Crystal & Space group & Case & Theory & Remark & E − E(most stable terrace site) [eV] \\
\hline
copper & Fm$\bar{3}$m & Cl atom adsorption on the (111) surface, stepped (557) face without reconstruction, close-packed A ledges with square microfacets, 12.4 Å terrace width, one Cl adatom per 7.6 Å of ledge, sitting in an hcp hollow halfway across the terrace and binding 3 terrace Cu atoms & GGA-PBEsol & not checked against measurements & 0.04 \\